orthorhombic Ba2GeSe4 (Ama2); PBEsol; elastic Debye temperature 167.1 K
tetragonal Fe2CoGe (P4/mmm), +1% biaxial strain in the (100) plane, other dimensions held; PBEsol; density of states within about 0.2 eV of the Fermi level 0.864 states/eV per atom; mean Fermi velocity 1.909 10⁵ m/s; spin polarisation near the Fermi level -62.49 %; largest spin moment on one atom 2.304 μB; energy relative to the unstrained cell 2.940 meV/atom; mean in-plane stress, positive in tension 4.105 GPa